CdP4 in P2_1/c was studied in r2SCAN, where its mean phonon frequency (Cd) equals 76 cm-1 and its mean phonon frequency (P) equals 297 cm-1. scheelite-type ReNaO4 was studied in r2SCAN, where its mean phonon frequency (Na) equals 138 cm-1, its mean phonon frequency (Re) equals 192 cm-1 and its mean phonon frequency (O) equals 469 cm-1. CsC4O3N2H4I in P-1 was studied in r2SCAN, where its mean phonon frequency (Cs) equals 52 cm-1, its mean phonon frequency (C) equals 936 cm-1, its mean phonon frequency (O) equals 489 cm-1, its mean phonon frequency (N) equals 748 cm-1, its mean phonon frequency (H) equals 1673 cm-1 and its mean phonon frequency (I) equals 53 cm-1. RuGdO4 in C2/c was studied in r2SCAN, where its mean phonon frequency (Gd) equals 131 cm-1, its mean phonon frequency (Ru) equals 256 cm-1 and its mean phonon frequency (O) equals 430 cm-1. Within r2SCAN, RuAgF6 in R-3 is found to have a mean phonon frequency (Ag) of 85 cm-1, a mean phonon frequency (Ru) of 279 cm-1 and a mean phonon frequency (F) of 303 cm-1. CrMn2GeS6 in R3 was studied in r2SCAN, where its mean phonon frequency (Mn) equals 186 cm-1, its mean phonon frequency (Cr) equals 215 cm-1, its mean phonon frequency (Ge) equals 130 cm-1 and its mean phonon frequency (S) equals 230 cm-1. 4Hc-TaSe2 in P6_3mc was studied in r2SCAN+rVV10, where its mean phonon frequency (Ta) equals 135 cm-1. Within r2SCAN, ZrRhP in Pnma is found to have a mean phonon frequency of 218 cm-1, a Debye temperature of the mean phonon frequency of 418 K, a widest phonon gap of 77 cm-1, a zero point energy of 40.5 meV/atom and an isochoric specific heat at 298 K of 0.300 J/(g K). Within r2SCAN, Cu2BaF7 in C2/c is found to have a mean phonon frequency (Ba) of 90 cm-1, a mean phonon frequency (Cu) of 246 cm-1 and a mean phonon frequency (F) of 275 cm-1. SrMgNiP2O8 in P-1 was studied in r2SCAN+U, where its mean phonon frequency (Sr) equals 130 cm-1, its mean phonon frequency (Mg) equals 308 cm-1, its mean phonon frequency (Ni) equals 224 cm-1, its mean phonon frequency (P) equals 643 cm-1 and its mean phonon frequency (O) equals 514 cm-1. Ga2InAg3Se6 in I-4 was studied in r2SCAN+rVV10, where its mean phonon frequency (Ag) equals 74 cm-1, its mean phonon frequency (In) equals 123 cm-1, its mean phonon frequency (Ga) equals 174 cm-1 and its mean phonon frequency (Se) equals 153 cm-1. V2O2CN2 in P-3m1 was studied in r2SCAN, where its mean phonon frequency (V) equals 289 cm-1, its mean phonon frequency (C) equals 857 cm-1, its mean phonon frequency (O) equals 520 cm-1 and its mean phonon frequency (N) equals 572 cm-1. Cr3Sr2O8 in P-1 was studied in r2SCAN+U, where its mean phonon frequency (Sr) equals 147 cm-1, its mean phonon frequency (Cr) equals 323 cm-1 and its mean phonon frequency (O) equals 439 cm-1. CdCl2-type CdBr2 was studied in r2SCAN+rVV10, where its mean phonon frequency (Cd) equals 95 cm-1 and its mean phonon frequency (Br) equals 108 cm-1. Within r2SCAN, Ba2TbNbO6 in I4/m is found to have a mean phonon frequency (Ba) of 93 cm-1, a mean phonon frequency (Tb) of 150 cm-1, a mean phonon frequency (Nb) of 250 cm-1 and a mean phonon frequency (O) of 358 cm-1. BaSi2As2 in P42mc was studied in r2SCAN+rVV10, where its mean phonon frequency (Ba) equals 78 cm-1, its mean phonon frequency (Si) equals 316 cm-1 and its mean phonon frequency (As) equals 156 cm-1. Al2S3 in Cc was studied in r2SCAN, where its mean phonon frequency (Al) equals 328 cm-1 and its mean phonon frequency (S) equals 259 cm-1. Within r2SCAN, Ag4SnP10 in R3m is found to have a mean phonon frequency (Ag) of 94 cm-1, a mean phonon frequency (Sn) of 108 cm-1 and a mean phonon frequency (P) of 311 cm-1. alpha-In2CdSe4 was studied in r2SCAN+rVV10, where its mean phonon frequency (Cd) equals 101 cm-1, its mean phonon frequency (In) equals 124 cm-1 and its mean phonon frequency (Se) equals 144 cm-1. Within r2SCAN, InCd2CuS4 in I-42m is found to have a mean phonon frequency (Cu) of 105 cm-1, a mean phonon frequency (Cd) of 99 cm-1, a mean phonon frequency (In) of 123 cm-1 and a mean phonon frequency (S) of 255 cm-1. Within r2SCAN+U, NiAs2O6 in P-31m is found to have a mean phonon frequency (Ni) of 195 cm-1, a mean phonon frequency (As) of 325 cm-1 and a mean phonon frequency (O) of 534 cm-1. double perovskite IrLuSr2O6 was studied in r2SCAN, where its mean phonon frequency equals 293 cm-1, its Debye temperature of the mean phonon frequency equals 562 K, its widest phonon gap equals 101 cm-1, its zero point energy equals 54.5 meV/atom and its isochoric specific heat at 298 K equals 0.322 J/(g K). Within r2SCAN+rVV10, SrSeO3 in P2_1/c is found to have a mean phonon frequency (Sr) of 123 cm-1, a mean phonon frequency (Se) of 260 cm-1 and a mean phonon frequency (O) of 409 cm-1. Within r2SCAN, BiYF6 in Fm-3m is found to have a mean phonon frequency (Y) of 205 cm-1, a mean phonon frequency (Bi) of 116 cm-1 and a mean phonon frequency (F) of 206 cm-1. Within r2SCAN, Sr2Cu(OH)6 in P21/c is found to have a mean phonon frequency (Sr) of 131 cm-1, a mean phonon frequency (Cu) of 204 cm-1, a mean phonon frequency (O) of 364 cm-1 and a mean phonon frequency (H) of 1682 cm-1. Sc2Ba3TeO9 in P6_3mc was studied in r2SCAN, where its mean phonon frequency (Ba) equals 94 cm-1, its mean phonon frequency (Sc) equals 309 cm-1, its mean phonon frequency (Te) equals 260 cm-1 and its mean phonon frequency (O) equals 389 cm-1. Within r2SCAN, Mg5BaSi3 in Cmcm is found to have a mean phonon frequency (Ba) of 67 cm-1, a mean phonon frequency (Mg) of 219 cm-1 and a mean phonon frequency (Si) of 225 cm-1. Pt2S3 in R-3m was studied in r2SCAN+rVV10, where its mean phonon frequency (Pt) equals 143 cm-1 and its mean phonon frequency (S) equals 298 cm-1. Within r2SCAN, MAX-phase GaTa2C is found to have a mean phonon frequency (Ta) of 153 cm-1, a mean phonon frequency (Ga) of 153 cm-1 and a mean phonon frequency (C) of 637 cm-1. Within r2SCAN, orthorhombic Sr2Ge in Pnma is found to have a mean phonon frequency (Sr) of 97 cm-1 and a mean phonon frequency (Ge) of 113 cm-1. CuC2O2N2H10Cl2 in P-1 was studied in r2SCAN+rVV10, where its mean phonon frequency (N) equals 663 cm-1, its mean phonon frequency (H) equals 1720 cm-1, its mean phonon frequency (Cu) equals 168 cm-1, its mean phonon frequency (C) equals 731 cm-1, its mean phonon frequency (O) equals 513 cm-1 and its mean phonon frequency (Cl) equals 156 cm-1. RhSbS3 in Pnma was studied in r2SCAN, where its mean phonon frequency (Rh) equals 194 cm-1, its mean phonon frequency (Sb) equals 108 cm-1 and its mean phonon frequency (S) equals 271 cm-1.